RPBE gives the bcc Mo(110) / 9 atomic planes of O-terminated monoclinic MoO2(010) / bcc Mo(110) junction (lowest layer named first, shared in-plane supercell holding 12:3:12 surface cells, peak strain 2.8%, angle between close-packed rows across the lower interface 12°, across the upper 12°) (remark: the same calculation in r2SCAN missed its lab check; an idealized interface; a layer is distorted or partly rebuilt; a lower structure may exist) a work of adhesion (between the lower Mo and the MoO2) of 2.18 J/m².
r2SCAN predicts that the Cu/ZrN/Cu sandwich with fcc (111) metal and a 4-plane B1 ZrN(001) interlayer (bottom to top, 15:8:15 surface-cell matching, strain up to 1.7%, close-packed rows parallel, leads aligned) (remark: this method missed its lab check; an idealized interface) has a work of adhesion (between the lower Cu and the ZrN) of 1.67 J/m².